First-principles data

r²SCAN+rVV10 predicts that the reaction Si-CH3 + H2O → Si-OH + CH4 of one molecule with one Si-CH3 bond in a-SiC:H with 42 at.% H (modeled as Si40C44H60) (a single bond of length 1.85 Å selected for low TS energy, target Si bound to 4 C, departing C bound to 3 H plus 1 Si at 105°, 111° and 116° from the bond) (remark: the glass is a bond-switching model) has a ΔZPE of the pre-reaction complex (vs. free molecule + bare glass) of 0.07 eV, a change in zero-point energy from the isolated gas molecule and empty glass to the transition state of -0.05 eV and a ZPE correction to the reaction energy (relative to the free gas and the empty glass, by-product removed to the gas phase) of 0.00 eV.

r²SCAN+rVV10 gives the reaction Si-CH3 + NH3 → Si-NH2 + CH4 of one molecule with one Si-CH3 bond in organosilicate glass (SiCOH) with two methyl groups to three Si (modelled as Si27C18O45H54) (at one 1.83 Å bond picked as typical, with the attacked Si bonded to 3 O and 1 C, and the leaving C to 3 H and 1 Si at angles of 108°, 111° and 113° to the bond) (remark: the glass is a bond-switching model) a ΔZPE of the pre-reaction complex (vs. free molecule + bare glass) of 0.08 eV, a change in zero-point energy from the isolated gas molecule and empty glass to the transition state of -0.05 eV and a ZPE correction to the reaction energy (relative to the free gas and the empty glass, by-product removed to the gas phase) of 0.00 eV.

r²SCAN+rVV10 predicts that the reaction Si-C + HF → Si-F + H-C of one molecule with one Si-C bond in a-SiCN:H with 39 at.% H (modeled as Si36N22C28H54) (one representative 1.85 Å bond forming angles of 106°, 110° and 116° at C, with 1 H, 1 N and 2 C substituents on the attacked Si and 1 H and 3 Si on the leaving C) (remark: the glass is a bond-switching model) has a ΔZPE of the pre-reaction complex (vs. free molecule + bare glass) of 0.07 eV, a change in zero-point energy from the isolated gas molecule and empty glass to the transition state of -0.04 eV and a ZPE(products) − ZPE(free reactant molecule) − ZPE(empty glass) of 0.12 eV.

r²SCAN+rVV10 gives the reaction P-O + HF → P-F + H-O of one molecule with one P-O bond in borophosphosilicate glass with three B and two P to 14 Si (modelled as Si28B6P4O75) (at one 1.56 Å bond picked for a low transition state, with the attacked P bonded to 4 O, and the leaving O to 1 P and 1 Si at an angle of 147° to the bond) (remark: the glass is a bond-switching model) a ΔZPE of the pre-reaction complex (vs. free molecule + bare glass) of 0.08 eV and a ZPE(products) − ZPE(free reactant molecule) − ZPE(empty glass) of 0.10 eV.